Simulation summary

Formula & Space group & Case & Method & Result \\
\hline
ZrNb & No. 129 & neutral Nb-site vacancy (V$_{\mathrm{Nb}}$), Nb-rich & r²SCAN & ΔE$_f$ 2.2 eV \\
CaTaRh$_2$ & No. 123 & - & r²SCAN & formation energy -0.5 eV atom⁻¹ \\